First-principles data

crystal & case & functional & remark & initial-state O 1s core-level shift (CLS) from the mean O binding energy in the defect-free film [eV] & initial-state contribution to the O 1s binding energy shift, referenced to the same atom with no defect present [eV] \\
\hline
glassy InGaZnO4 & O atom (bonded to 2 In and 2 Zn; 3.53 Å from the defect) at an O vacancy (charge 0; the missing O was bonded to 2 In, 1 Ga and 1 Zn; nearest metals Ga at 1.4 Å, In at 2.0 Å, Zn at 2.5 Å, In at 2.7 Å and Zn at 3.2 Å) & DFT (r2SCAN) & not checked against measurements; a learned potential made the glass; with the core hole its sign may differ & -0.27 & -0.03 \\
amorphous multicomponent oxide with In, Ga and Zn cations in a mole ratio of 4:2:3 & O atom (bonded to 2 In and 2 Ga; 3.32 Å from the defect) at interstitial H (charge -1; as H on metal; nearest metals In at 1.8 Å, In at 2.2 Å, Zn at 2.4 Å, In at 2.5 Å and In at 3.1 Å) & DFT (r2SCAN) & not checked against measurements; a learned potential made the glass; usually not the lowest form at this charge; without the cell's charged background, about 0.2 eV higher per unit of positive charge; with the core hole its sign may differ & -0.16 & 0.33 \\
amorphous multicomponent oxide with In, Ga and Zn cations in a mole ratio of 1:3:6 & O atom (bonded to 2 Ga and 1 Zn; 3.32 Å from the defect) at an O vacancy holding two H (charge +2; as one H on metal and a hydroxyl; the missing O was bonded to 1 Ga and 3 Zn; nearest metals Ga at 1.7 Å, Zn at 2.0 Å, Zn at 2.1 Å, Zn at 2.4 Å and Ga at 3.3 Å) & DFT (r2SCAN) & not checked against measurements; a learned potential made the glass; includes a lasting rearrangement of the glass; without the cell's charged background, about 0.2 eV higher per unit of positive charge; with the core hole its sign may differ & -0.02 & 0.07 \\
amorphous In-Ga-Zn oxide (In:Ga:Zn = 5:1:3) & O atom (bonded to 2 In and 2 Zn; 3.78 Å from the defect) at an O vacancy (charge 0; the missing O was bonded to 1 Ga and 2 Zn; nearest metals Ga at 1.6 Å, Zn at 1.7 Å, Zn at 1.7 Å, Zn at 3.0 Å and Zn at 3.2 Å) & DFT (r2SCAN) & not checked against measurements; a learned potential made the glass; with the core hole its sign may differ & -0.22 & -0.03 \\
In-Ga-O in the amorphous phase (In:Ga at. ratio 2:1) & O atom (neighbours Ga at 1.92 Å (which has 4 O), Ga at 2.02 Å (4 O), In at 2.32 Å (6 O), In at 2.41 Å (7 O); 2.63 Å from the defect) at an O vacancy holding one H (charge +1; as H on metal; the missing O was bonded to 1 In and 2 Ga; nearest metals Ga at 2.1 Å, Ga at 2.5 Å, In at 3.1 Å, Ga at 3.2 Å and Ga at 3.6 Å) & DFT (r2SCAN) & not checked against measurements; a learned potential made the glass; without the cell's charged background, about 0.2 eV higher per unit of positive charge; with the core hole its sign may differ & 0.35 & 1.19 \\
amorphous In-Ga-Zn oxide (In:Ga:Zn = 1:3:2) & O atom (bonded to 3 Ga; 3.63 Å from the defect) at interstitial H (charge -1; as a hydroxyl; nearest metals Zn at 2.4 Å, In at 2.7 Å, In at 2.8 Å, Ga at 2.8 Å and Ga at 3.0 Å) & DFT (r2SCAN) & not checked against measurements; a learned potential made the glass; it may ionize in a larger cell; metals trap two of the electrons, and in HSE06 such forms are almost never as stable as charge +1; without the cell's charged background, about 0.2 eV higher per unit of positive charge; with the core hole its sign may differ & -0.04 & 0.03 \\
amorphous multicomponent oxide with In, Ga and Zn cations in a mole ratio of 2:1:1 & O atom (bonded to 2 In, 1 Ga and 1 Zn; 2.55 Å from the defect) at an O vacancy holding two H (charge +2; as one H on metal and a hydroxyl; the missing O was bonded to 2 Ga and 1 Zn; nearest metals Ga at 1.8 Å, Ga at 1.9 Å, Zn at 2.1 Å, Ga at 2.5 Å and Ga at 3.7 Å) & DFT (r2SCAN) & not checked against measurements; a learned potential made the glass; without the cell's charged background, about 0.2 eV higher per unit of positive charge; with the core hole its sign may differ & 0.53 & 0.27 \\